First-principles data

HSE06 ΔSCF on r²SCAN geometries predicts that the complex formed by a Cd vacancy and Te-site Br in cubic CdTe (charge -1, atom: Te with 3 Cd at 2.77 to 2.79 Å, 2.5 Å from the defect) (remark: such values missed their lab check, which had only other elements) has a Te 3d core-level shift relative to the perfect crystal of -0.76 eV.